Simulation summary

Compound  Space group  Case  Method  Remark  Result
m-ZrO2  -  substitutional La on the Zr site next to substitutional N on the O site (LaZr–NO), charge +3, spin 1/2, on the O site with 3 Zr at a mean 2.09 Å, about C1 symmetry, nucleus: O with 4 Zr at 2.11 to 2.29 Å, 2.56 Å from the atom with the most spin  HSE06  -  isotropic ¹⁷O HFCC -9.28 MHz; uniaxial hyperfine constant b of the oxygen-17 nucleus (A∥ = a + 2b) -2.95 MHz; ¹⁷O nuclear quadrupole coupling e²Qq/h -0.90 MHz; asymmetry parameter of the electric-field-gradient (EFG) tensor 0.51; Voronoi spin population of the atom 0.017 electrons; PAW-sphere s spin population of the atom 0.001 electrons
monoclinic HfO2  -  substitutional Al on the Hf site next to Li at an interstitial site (Al_Hf–Li_i), charge +1, spin 1/2, about C1 symmetry, nucleus: O with 1 Al at 1.90 Å, 1 Li at 1.92 Å, 1 O at 2.17 Å and 2 Hf at 2.20 to 2.74 Å, with the most spin  HSE06  -  isotropic ¹⁷O HFCC -57.0 MHz; uniaxial hyperfine constant b of the oxygen-17 nucleus (A∥ = a + 2b) -84.1 MHz; ¹⁷O nuclear quadrupole coupling e²Qq/h -8.81 MHz; asymmetry parameter of the electric-field-gradient (EFG) tensor 0.69; Voronoi spin population of the atom 0.528 electrons; PAW-sphere s spin population of the atom 0.011 electrons
ordered Hf0.5Zr0.5O2  No. 7  substitutional C on the O site next to substitutional C on the O site (CO–CO), polar orthorhombic phase, Hf and Zr in alternate (001) planes, charge -1, spin 1/2, on the O site with 2 Hf and 2 Zr at a mean 2.19 Å and the O site with 2 Hf and 2 Zr at a mean 2.19 Å, about C1 symmetry, nucleus: O with 2 Hf at 2.12 to 2.23 Å and 2 Zr at 2.17 to 2.24 Å, 2.85 Å from the atom with the most spin  r2SCAN on HSE06 geometries  this charge is never the stable one; in a test radical the isotropic part was over 25% off the all-electron value  isotropic ¹⁷O HFCC -6.61 MHz; uniaxial hyperfine constant b of the oxygen-17 nucleus (A∥ = a + 2b) -1.69 MHz
corundum (Al2O3)  -  Ta at an interstitial site (Ta_i), charge 0, spin 1/2, about C1 symmetry, nucleus: O with 3 Al at 1.81 to 1.93 Å and 1 Ta at 2.18 Å, 2.18 Å from the atom with the most spin  PBEsol on HSE06 geometries  -  isotropic ¹⁷O HFCC 0.33 MHz; uniaxial hyperfine constant b of the oxygen-17 nucleus (A∥ = a + 2b) -5.27 MHz; Voronoi spin population of the atom 0.055 electrons